Simulation summary

formula  symmetry  theory  optical reflectivity R at 450 nm [%]  optical reflectivity R at 550 nm [%]  optical reflectivity R at 633 nm [%]  optical reflectivity R at 650 nm [%]
ScMg4  I4/mmm  r2SCAN meta-GGA  74  73  71  72
Y4RhIr3  P4/mmm  r2SCAN meta-GGA  31  54  65  66
V4Cr3Fe  P4/mmm  r2SCAN meta-GGA  59  53  53  53
AuAlTe  C2/m  r²SCAN+rVV10  42  42  44  44
mertieite (Pd8Sb3)  -  r2SCAN meta-GGA  48  57  59  60
ErPtSi  Pnma  r2SCAN meta-GGA  39  45  44  44
Sc2MgPt4Ga  P4/mmm  r2SCAN meta-GGA  39  59  68  69
SrCa2GaO  P4/mmm  r2SCAN meta-GGA  37  35  30  29
Ni5IrZn4  P4/mmm  r2SCAN meta-GGA  54  63  64  64
Sc6SbP3S2  C2/m  r2SCAN meta-GGA  36  33  31  31
Ca3Ag4  R-3  r2SCAN meta-GGA  68  74  75  75
CaAg2As2  I4/mmm  r2SCAN meta-GGA  43  39  41  40